We ran RPA+rSE@PBEsol//r2SCAN+rVV10 on MeOH adsorbed on β-Si3N4(0001) with 6.0 NH2 and 6.0 NH per nm² (intact molecule, surface coverage 0.67 nm^-2) (remark: not checked against measurements) and found that its adsorbate binding energy E_b (more negative = stronger binding) is -0.49 eV.